Relaxed structures from a DFT study of Cu on Al's site at the Al core of the 30° Shockley partial in AlAs (F-43m)

They can include metastable forms and reference structures, such as a clean host or a free molecule. Learned potentials proposed many of the starting structures, and made any amorphous part.

The defect in the dipole's cell (Al287As288Cu, charge -2), relaxed in r2SCAN:
576
Lattice="21.4726 -19.6914 0.9582 20.3661 19.6914 -0.876 0 0 16.0645" pbc="T T T"
As 12.513 9.423 -0.376
Al 14.852 10.235 -0.253
Al 28.781 10.226 -0.313
As 17.219 6.143 -0.204
As 24.195 6.127 -0.173
Al 26.524 6.927 -0.229
Al 19.549 6.95 -0.172
As 19.517 9.409 -0.186
As 26.472 9.394 -0.234
Al 21.842 10.219 -0.181
As 14.877 12.695 -0.228
Al 17.21 13.514 -0.153
Al 24.153 13.495 -0.177
Al 17.288 3.687 -0.138
Al 24.271 3.665 -0.118
As 21.837 12.681 -0.146
As 17.274 15.972 -0.065
As 24.172 15.957 -0.1
Al 15.237 0.417 0.037
Al 22.073 0.401 0.029
Al 19.605 16.808 -0.042
As 12.991 -0.459 0.124
Al 26.905 -2.853 0.224
Al 13.012 -2.925 0.28
As 29.341 -6.947 0.383
As 31.69 -3.59 0.369
Al 10.743 -6.313 0.465
Al 31.67 -6.067 0.473
As 10.776 -3.897 0.47
As 8.4 -7.015 0.594
Al 6.103 -2.9 0.711
Al 34.045 -2.802 0.825
As 6.152 -0.424 0.852
Al 3.912 0.445 0.957
As 41.278 -0.421 1.063
Al 38.972 0.413 1.124
As 34.202 -0.37 1.22
As 4.237 2.89 1.206
Al 6.595 3.69 1.272
As 6.653 6.151 1.373
As 32.169 3.024 1.549
Al 34.456 3.718 1.477
As 34.568 6.182 1.499
Al 8.999 6.942 1.553
Al 29.988 6.991 1.605
Al 11.346 10.275 1.609
As 11.44 2.822 1.665
As 13.707 6.142 1.709
As 29.933 9.453 1.685
As 9.596 -0.613 1.761
Al 27.743 3.65 1.784
Al 13.764 3.683 1.784
As 20.711 6.133 1.844
As 27.68 6.129 1.77
Al 23.037 6.94 1.832
Al 16.042 6.956 1.79
As 16.024 9.416 1.767
As 22.997 9.402 1.823
Al 18.354 10.23 1.82
Al 25.319 10.209 1.78
As 25.301 12.671 1.815
As 30.088 -0.419 1.913
As 18.457 2.862 1.892
As 25.414 2.86 1.906
Al 20.781 3.674 1.904
As 18.366 12.69 1.856
Al 20.69 13.509 1.872
Al 23.059 16.803 1.935
As 23.256 -0.422 2.04
Al 25.568 0.407 1.999
As 20.741 15.97 1.958
As 16.304 -0.414 2.1
Al 11.785 0.405 2.053
Al 18.61 0.409 2.053
As 18.757 -16.816 2.202
Al 21.065 -15.988 2.167
As 21.14 -13.526 2.245
As 21.077 -3.693 2.18
Al 16.436 -2.873 2.209
Al 23.396 -2.874 2.182
Al 16.497 -12.707 2.304
Al 23.459 -12.707 2.254
As 16.525 -10.243 2.33
As 23.488 -10.246 2.282
Al 18.833 -9.428 2.285
Al 25.815 -9.427 2.325
As 18.819 -6.967 2.268
As 25.81 -6.969 2.296
Al 14.177 -6.17 2.35
Al 21.134 -6.15 2.25
As 14.138 -3.706 2.308
As 28.099 -3.686 2.27
Al 30.42 -2.804 2.303
Al 32.209 0.732 2.295
Al 28.139 -6.137 2.366
Al 9.564 -3.015 2.398
As 30.495 -10.273 2.468
Al 11.888 -9.462 2.458
As 11.879 -7.005 2.497
As 32.839 -6.941 2.513
Al 7.243 -6.209 2.613
Al 35.183 -6.151 2.728
As 7.254 -3.754 2.669
Al 7.503 0.415 2.741
As 35.239 -3.695 2.813
Al 37.59 -2.878 2.908
As 2.844 -0.422 2.973
Al 0.55 0.42 3.03
As 37.814 -0.427 3.11
Al 35.506 0.387 3.203
As 7.819 2.828 3.266
As 35.665 2.863 3.431
Al 33.417 6.975 3.524
Al 10.187 3.596 3.606
Al 31.19 3.791 3.618
As 10.181 6.08 3.591
As 31.094 6.24 3.647
As 12.513 9.421 3.641
Al 12.512 6.946 3.694
Al 28.783 10.243 3.697
As 14.943 2.859 3.832
As 28.898 2.867 3.819
As 17.213 6.134 3.813
As 24.197 6.134 3.84
Al 19.544 6.947 3.845
Al 26.522 6.942 3.767
As 19.518 9.408 3.83
As 26.474 9.408 3.782
Al 14.85 10.238 3.764
Al 21.844 10.222 3.834
As 14.869 12.701 3.79
Al 24.167 13.505 3.838
As 21.942 2.857 3.925
Al 17.278 3.676 3.883
Al 24.257 3.672 3.896
As 21.848 12.686 3.869
Al 17.203 13.514 3.866
As 24.218 15.973 3.913
As 26.694 -0.416 4.046
Al 22.096 0.403 4.034
Al 29.006 0.397 3.954
As 17.259 15.973 3.959
Al 19.588 16.805 3.977
As 19.793 -0.42 4.055
Al 15.085 0.409 4.076
As 22.223 -16.809 4.168
Al 17.591 -15.999 4.227
Al 24.549 -15.981 4.179
As 17.605 -3.698 4.213
As 24.575 -3.694 4.213
Al 19.912 -2.875 4.179
Al 26.901 -2.858 4.244
As 12.748 -0.427 4.189
As 17.663 -13.53 4.296
As 24.626 -13.52 4.265
Al 19.972 -12.709 4.261
Al 26.957 -12.703 4.33
As 19.998 -10.245 4.291
As 26.995 -10.239 4.346
Al 15.364 -9.44 4.348
Al 22.316 -9.427 4.287
As 15.35 -6.98 4.342
As 22.304 -6.967 4.267
Al 17.656 -6.157 4.277
Al 24.629 -6.149 4.29
Al 12.956 -2.884 4.301
As 13.063 -10.263 4.437
As 29.345 -6.943 4.399
As 31.705 -3.583 4.381
Al 29.33 -9.416 4.452
Al 10.689 -6.154 4.488
Al 31.676 -6.065 4.487
As 10.645 -3.659 4.502
As 8.392 -6.99 4.612
Al 6.174 -2.899 4.722
Al 34.083 -2.841 4.827
As 6.434 -0.431 4.818
Al 4.094 0.414 4.943
Al 32.278 0.669 4.883
As 41.216 -0.422 5.091
Al 38.916 0.416 5.158
As 4.268 2.873 5.212
As 34.426 -0.441 5.252
Al 6.613 3.68 5.271
As 6.663 6.145 5.377
Al 34.56 3.741 5.465
As 34.585 6.195 5.524
Al 9.003 6.942 5.563
Al 11.347 10.276 5.624
As 11.395 2.792 5.705
As 32.274 2.997 5.653
As 13.695 6.123 5.729
Al 29.96 6.998 5.671
As 29.933 9.451 5.695
Al 13.739 3.657 5.809
Al 27.732 3.676 5.808
As 27.661 6.141 5.783
Al 16.033 6.947 5.806
Al 23.036 6.941 5.847
As 16.02 9.408 5.78
As 22.994 9.401 5.84
Al 18.352 10.225 5.835
Al 25.314 10.205 5.798
As 25.294 12.666 5.837
As 18.461 2.861 5.908
As 25.416 2.86 5.909
Al 20.782 3.674 5.922
As 20.712 6.132 5.86
As 18.367 12.686 5.868
Al 20.691 13.508 5.884
Al 23.065 16.808 5.936
As 30.274 -0.361 5.967
Al 18.623 0.407 6.038
Al 25.536 0.405 6.033
As 20.746 15.97 5.963
As 16.324 -0.422 6.054
As 23.232 -0.423 6.067
As 18.75 -16.815 6.221
Al 21.062 -15.986 6.186
As 21.075 -3.693 6.203
Al 16.436 -2.88 6.209
Al 23.394 -2.874 6.202
As 21.137 -13.524 6.262
Al 16.52 -12.697 6.32
Al 23.456 -12.698 6.272
As 23.49 -10.238 6.298
Al 18.837 -9.425 6.304
Al 25.818 -9.419 6.343
As 18.818 -6.965 6.29
As 25.819 -6.958 6.312
Al 14.181 -6.178 6.349
Al 21.134 -6.15 6.269
As 14.138 -3.717 6.286
As 28.122 -3.664 6.283
Al 30.452 -2.782 6.32
Al 11.653 0.389 6.268
As 16.527 -10.237 6.352
Al 11.891 -9.469 6.444
As 11.88 -7.015 6.443
Al 28.15 -6.124 6.381
As 30.497 -10.273 6.482
As 32.837 -6.941 6.53
Al 7.236 -6.219 6.643
Al 9.536 -3.012 6.632
As 7.23 -3.769 6.725
Al 35.18 -6.151 6.754
As 35.228 -3.694 6.854
Al 37.578 -2.873 6.936
As 2.873 -0.415 6.919
Al 0.572 0.42 6.999
Al 7.369 0.442 6.959
As 37.775 -0.418 7.168
As 9.54 -0.604 7.251
Al 35.468 0.435 7.294
As 7.78 2.863 7.303
As 35.667 2.892 7.464
Al 10.165 3.613 7.636
As 10.173 6.092 7.609
Al 33.422 6.987 7.553
Al 31.131 3.749 7.666
As 31.106 6.206 7.668
Al 12.508 6.949 7.71
As 12.513 9.423 7.656
Al 28.775 10.223 7.719
As 14.963 2.86 7.844
As 28.853 2.885 7.837
As 17.218 6.142 7.828
Al 26.512 6.934 7.804
As 19.515 9.409 7.847
As 26.467 9.397 7.799
Al 14.852 10.234 7.779
As 14.878 12.695 7.804
Al 29.034 0.437 7.92
As 21.948 2.856 7.941
Al 17.285 3.687 7.895
Al 24.269 3.67 7.918
As 24.19 6.129 7.859
Al 19.547 6.951 7.861
Al 21.839 10.221 7.852
As 21.835 12.682 7.887
Al 17.211 13.513 7.879
Al 24.151 13.495 7.856
As 24.171 15.958 7.933
As 26.725 -0.408 8.037
As 17.276 15.971 7.967
Al 19.607 16.807 7.99
As 19.76 -0.416 8.079
Al 15.236 0.416 8.07
Al 22.073 0.4 8.062
As 22.234 -16.81 8.176
Al 17.604 -15.992 8.25
Al 24.56 -15.982 8.183
As 17.588 -3.691 8.232
As 24.584 -3.688 8.227
Al 19.9 -2.872 8.197
As 12.99 -0.46 8.156
As 17.667 -13.527 8.317
As 24.629 -13.522 8.272
Al 19.977 -12.707 8.28
Al 26.963 -12.713 8.339
As 20.002 -10.244 8.307
Al 22.319 -9.425 8.304
As 22.31 -6.965 8.283
Al 17.646 -6.153 8.296
Al 24.634 -6.145 8.306
Al 13.011 -2.927 8.312
Al 26.911 -2.853 8.256
As 26.996 -10.247 8.36
Al 15.356 -9.434 8.369
As 15.335 -6.971 8.362
As 29.341 -6.947 8.415
As 31.693 -3.594 8.404
As 13.044 -10.24 8.457
Al 29.329 -9.42 8.466
Al 10.742 -6.315 8.497
Al 31.672 -6.072 8.507
As 10.775 -3.899 8.503
As 8.4 -7.019 8.626
Al 6.102 -2.897 8.743
Al 34.05 -2.812 8.856
As 6.152 -0.422 8.884
Al 3.911 0.446 8.99
As 41.284 -0.423 9.095
As 34.217 -0.376 9.245
Al 38.98 0.411 9.158
As 4.237 2.89 9.239
Al 6.595 3.69 9.305
As 6.653 6.151 9.406
Al 34.54 3.735 9.504
As 34.579 6.191 9.547
Al 8.999 6.942 9.586
Al 11.347 10.274 9.642
As 11.439 2.822 9.697
As 32.235 3.02 9.665
As 13.707 6.142 9.741
Al 29.968 6.987 9.708
As 29.937 9.444 9.711
As 9.595 -0.614 9.794
Al 13.763 3.682 9.817
As 27.666 6.138 9.808
Al 16.041 6.957 9.823
As 16.023 9.416 9.8
Al 25.315 10.209 9.818
As 25.299 12.671 9.847
As 18.455 2.862 9.923
As 25.426 2.861 9.932
Al 20.778 3.675 9.936
Al 27.745 3.672 9.884
As 20.71 6.133 9.876
Al 23.035 6.942 9.869
As 22.995 9.403 9.855
Al 18.354 10.23 9.854
As 18.365 12.69 9.889
Al 20.689 13.509 9.906
As 30.079 -0.424 9.959
Al 25.571 0.406 10.046
As 20.74 15.97 9.992
Al 23.059 16.803 9.968
As 16.304 -0.415 10.132
As 23.258 -0.419 10.074
Al 11.784 0.405 10.086
Al 18.609 0.408 10.086
As 18.767 -16.817 10.234
Al 21.074 -15.987 10.198
As 21.079 -3.691 10.213
Al 16.435 -2.874 10.242
Al 23.399 -2.872 10.217
As 21.141 -13.526 10.279
Al 16.515 -12.7 10.341
Al 23.461 -12.706 10.287
As 23.489 -10.245 10.314
Al 18.836 -9.426 10.318
As 18.82 -6.966 10.301
As 25.811 -6.967 10.329
Al 21.135 -6.148 10.283
As 14.137 -3.709 10.339
As 28.099 -3.684 10.305
Al 30.424 -2.817 10.342
Al 32.22 0.67 10.339
As 16.526 -10.239 10.365
Al 25.816 -9.426 10.358
Al 14.177 -6.173 10.384
Al 28.14 -6.138 10.4
Al 9.563 -3.015 10.431
As 30.495 -10.273 10.501
Al 11.892 -9.465 10.501
As 11.878 -7.01 10.528
As 32.839 -6.942 10.547
Al 7.24 -6.207 10.643
As 7.252 -3.753 10.7
Al 35.184 -6.152 10.76
As 35.24 -3.696 10.847
Al 7.503 0.415 10.774
Al 37.592 -2.881 10.941
As 2.843 -0.422 11.006
As 37.821 -0.43 11.141
Al 0.549 0.42 11.065
Al 35.513 0.38 11.24
As 7.818 2.828 11.299
As 35.675 2.855 11.468
Al 10.187 3.596 11.639
As 10.181 6.08 11.623
Al 33.421 6.975 11.589
As 31.098 6.238 11.713
Al 12.512 6.946 11.727
As 12.513 9.42 11.674
Al 28.783 10.243 11.734
Al 31.2 3.789 11.766
As 17.214 6.134 11.845
Al 26.523 6.941 11.834
As 26.474 9.408 11.813
Al 14.849 10.239 11.796
As 14.868 12.701 11.823
As 14.943 2.859 11.864
As 28.904 2.869 11.878
Al 17.278 3.676 11.915
Al 24.262 3.672 11.936
As 24.198 6.133 11.873
Al 19.544 6.947 11.879
As 19.518 9.408 11.863
Al 21.844 10.222 11.869
As 21.848 12.686 11.902
Al 17.202 13.515 11.899
Al 24.167 13.505 11.872
As 24.218 15.973 11.946
Al 29.011 0.4 12.015
As 21.945 2.858 11.951
As 17.257 15.973 11.994
Al 19.586 16.806 12.011
As 19.795 -0.419 12.087
As 26.698 -0.414 12.087
Al 15.085 0.409 12.108
Al 22.098 0.404 12.071
As 22.222 -16.809 12.204
Al 24.549 -15.98 12.213
As 17.605 -3.697 12.246
As 24.576 -3.693 12.246
Al 19.913 -2.874 12.213
As 12.748 -0.427 12.22
Al 17.596 -16 12.255
As 17.663 -13.532 12.334
As 24.625 -13.52 12.298
Al 19.972 -12.71 12.295
As 19.998 -10.245 12.323
Al 22.316 -9.426 12.319
As 22.305 -6.967 12.299
Al 17.657 -6.156 12.311
Al 24.63 -6.148 12.323
Al 12.956 -2.884 12.333
Al 26.902 -2.856 12.283
Al 26.957 -12.704 12.362
As 26.995 -10.239 12.379
Al 15.365 -9.439 12.388
As 15.351 -6.979 12.375
As 29.345 -6.943 12.431
As 31.705 -3.583 12.417
As 13.064 -10.263 12.477
Al 29.33 -9.416 12.484
Al 10.689 -6.154 12.522
Al 31.675 -6.064 12.521
As 10.645 -3.659 12.533
As 8.391 -6.989 12.637
Al 6.174 -2.899 12.755
Al 34.084 -2.835 12.86
As 6.434 -0.43 12.851
Al 32.303 0.734 12.925
Al 4.093 0.414 12.976
As 41.212 -0.421 13.125
Al 38.911 0.416 13.196
As 4.266 2.873 13.246
As 34.425 -0.44 13.281
Al 6.612 3.68 13.304
As 6.662 6.145 13.41
Al 34.503 3.72 13.491
As 34.579 6.185 13.575
Al 9.003 6.942 13.595
As 11.396 2.792 13.737
As 29.931 9.462 13.722
Al 11.346 10.276 13.656
As 32.251 3 13.768
Al 13.74 3.657 13.842
As 13.695 6.123 13.761
As 27.677 6.133 13.822
Al 16.033 6.947 13.839
Al 29.984 7.002 13.774
As 16.02 9.408 13.813
Al 25.318 10.204 13.835
As 18.463 2.862 13.938
As 25.418 2.865 13.937
Al 27.758 3.658 13.914
As 20.713 6.132 13.891
Al 23.039 6.938 13.883
As 22.997 9.399 13.872
Al 18.352 10.225 13.868
As 18.367 12.686 13.901
As 25.296 12.665 13.868
Al 20.692 13.508 13.917
As 30.297 -0.344 14.005
Al 20.786 3.674 13.952
As 20.746 15.97 13.996
Al 23.064 16.808 13.969
As 16.325 -0.42 14.086
As 23.236 -0.423 14.1
Al 18.624 0.409 14.07
Al 25.54 0.412 14.08
Al 21.053 -15.987 14.219
As 21.075 -3.693 14.235
Al 16.437 -2.877 14.241
Al 23.393 -2.873 14.236
As 18.74 -16.814 14.258
As 21.135 -13.525 14.296
Al 23.454 -12.699 14.304
As 23.489 -10.239 14.33
Al 18.835 -9.426 14.337
As 18.818 -6.965 14.322
As 25.819 -6.959 14.345
Al 21.133 -6.15 14.302
As 14.14 -3.713 14.317
As 28.124 -3.663 14.318
Al 30.45 -2.762 14.35
Al 11.654 0.389 14.3
Al 16.503 -12.702 14.358
As 16.528 -10.239 14.387
Al 25.817 -9.419 14.376
Al 14.182 -6.174 14.383
Al 28.15 -6.121 14.414
As 30.497 -10.274 14.514
Al 11.889 -9.464 14.488
As 11.882 -7.01 14.475
As 32.836 -6.94 14.563
Al 7.238 -6.221 14.674
Al 9.537 -3.012 14.664
Al 35.179 -6.148 14.787
As 7.231 -3.77 14.755
As 35.225 -3.692 14.888
Al 37.573 -2.869 14.969
As 2.87 -0.414 14.952
Al 0.569 0.421 15.033
Al 7.369 0.441 14.992
As 37.762 -0.415 15.202
As 9.541 -0.604 15.283
Al 35.452 0.452 15.332
As 7.78 2.863 15.335
As 35.642 2.902 15.502
As 10.173 6.092 15.642
Al 33.363 6.99 15.589
Al 10.165 3.613 15.668
Cu 31.087 3.797 15.669
As 31.113 6.158 15.704
Al 12.508 6.949 15.743
Al 29.029 0.498 15.945
As 14.965 2.861 15.877
As 28.913 2.905 15.882
As 21.947 2.856 15.973
As 19.76 -0.415 16.111
As 26.734 -0.417 16.07
As 22.228 -16.81 16.209
Al 24.556 -15.983 16.216
Al 19.901 -2.87 16.229
Al 17.576 -15.995 16.286
As 24.628 -13.523 16.305
Al 19.969 -12.709 16.313
As 20 -10.246 16.34
Al 22.316 -9.427 16.337
As 22.307 -6.969 16.315
Al 17.649 -6.147 16.328
Al 24.63 -6.148 16.338
As 17.59 -3.687 16.264
As 24.58 -3.695 16.259
As 17.662 -13.529 16.351
Al 26.962 -12.714 16.371
As 26.995 -10.247 16.392
Al 15.356 -9.424 16.401
As 15.34 -6.962 16.394
As 13.055 -10.228 16.49
Al 29.329 -9.42 16.498
